Task: estimate the r2SCAN result for the (132) surface of Mn2Co3Si (Cmmm).
Answer: WF 4.55 eV